First-principles data

1. MgPt6Ga (P4/mmm, tetragonal): MACE-MPA-0 (machine-learned potential) lowest optical phonon at the zone centre (negative if imaginary) 64.74 cm⁻¹
2. AuCuZn2 (Pmmn), -1.6% biaxial strain in the (001) plane: PBEsol lowest optical phonon at the zone centre (negative if imaginary) 63.69 cm⁻¹
3. ordered Ge0.5Si0.5O2 (Cmmm, orthorhombic): PBEsol lowest optical phonon at the zone centre (negative if imaginary) 181.5 cm⁻¹, mean electronic relative permittivity 3.886, long-wavelength refractive index (mean over directions) 1.971
4. C32H16O6 (P2_1/c, monoclinic), at 2 gigapascals: rVV10 lowest optical phonon at the zone centre (negative if imaginary) 21.28 cm⁻¹
5. MoCr2AlC2 (P6_3/mmc, hexagonal): PBEsol lowest optical phonon at the zone centre (negative if imaginary) 56.57 cm⁻¹
6. MnFe2PtNi2 (P2/m, monoclinic): PET-OMat-S (machine-learned potential) lowest optical phonon at the zone centre (negative if imaginary) 78.32 cm⁻¹
7. Bi2RuFeO6 (P4/mmm, tetragonal): MACE-MPA-0 (machine-learned potential) lowest optical phonon at the zone centre (negative if imaginary) -285.2 cm⁻¹
8. PbZnSe2 (Pmc2_1, orthorhombic): PBEsol lowest optical phonon at the zone centre (negative if imaginary) 21.18 cm⁻¹, onset of strong absorption (10 per μm) 2.163 eV, reflectance at 589 nm 34.97 %, refractive index at 589 nm 3.853, extinction coefficient at 589 nm 0.382, refractive index at 193 nm 1.482
9. TiRu4In (F-43m): HSE06 lowest optical phonon at the zone centre (negative if imaginary) -95.54 cm⁻¹
10. LaBi3Mo4N12 (C2, monoclinic): PET-OMAD-S (machine-learned potential) lowest optical phonon at the zone centre (negative if imaginary) -53.58 cm⁻¹
11. Pt3AgRu4 (P2/m, monoclinic): PET-OMat-S (machine-learned potential) lowest optical phonon at the zone centre (negative if imaginary) 67.15 cm⁻¹
12. Ca2AuO2I (R-3m, rhombohedral): MACE-MPA-0 (machine-learned potential) lowest optical phonon at the zone centre (negative if imaginary) 47.40 cm⁻¹
13. C5H5NO3 (Pnma, orthorhombic): r2SCAN+D3(BJ) lowest optical phonon at the zone centre (negative if imaginary) -48.76 cm⁻¹
14. Rh5Ni2 (I4/mmm, tetragonal): PET-OMat-S (machine-learned potential) lowest optical phonon at the zone centre (negative if imaginary) 85.72 cm⁻¹
15. TaCu4Al3 (P4/mmm): PBEsol lowest optical phonon at the zone centre (negative if imaginary) 85.16 cm⁻¹
16. BeHgZn2Te4 (R3m): BEEF-vdW lowest optical phonon at the zone centre (negative if imaginary) 18.12 cm⁻¹